We ran DFT-HSE06 on a (10-10)-oriented surface of Ba2MnSe6Ti (space group P-3m1) (12.0 Å slab) (remark: not the ground state) and found that its net spin moment is 0.30 Bohr magnetons per atom.

When a (10-10) thin film of Co3FeSc2 (~8 Å thick, indexed on the ordered crystal's axes, outermost Sc replaced by Nb) is calculated with DFT-HSE06, the net spin moment is 0.99 Bohr magnetons per atom.

We ran DFT-r2SCAN on AgCu5Ti4 (space group Cmmm) and found that its net spin moment is 0.29 Bohr magnetons per atom.

When CuFePt (space group Imm2) is calculated with DFT-PBEsol, the net spin moment is 1.08 Bohr magnetons per atom.

When a (010)-oriented surface of Li3O4Os (space group C2/m) (4.3 Å slab) is calculated with DFT-r2SCAN (remark: not the ground state), the net spin moment is 0.21 Bohr magnetons per atom.

We ran DFT-HSE06 on a (100)-oriented surface of Co3Ni8 (space group C2/m) (7.5 Å slab) and found that its net spin moment is 1.22 Bohr magnetons per atom.

When a (010)-oriented surface of GeNi5 (space group Cmmm) (10.4 Å slab) is calculated with DFT-HSE06 (remark: doubtful: the run may have ended in a false, metastable or unconverged electronic or spin state), the net spin moment is 0.63 Bohr magnetons per atom.

When a (100)-oriented surface of As2BaCrCu (space group I-4m2) (8.1 Å slab) is calculated with DFT (LDA), the net spin moment is 0.58 Bohr magnetons per atom.